ordered Ga0.5Al0.5As0.75P0.25 (#6) was studied in PBEsol+D3 (remark: doubtful: it includes the strain energy of another functional's geometry), where its energy of mixing from GaAlAs2 and GaAlP2 in the Pmn21 structure equals 2.110 meV/atom. Measurements on bulk AgCl (Fm-3m) find a band gap of 3.25 eV (0 K, indirect). Within PBE0@PBE, the (001) surface of rock-salt AgCl (Fm-3m) (14.0 Å film) is found to have a calculated band gap of 3.26 eV.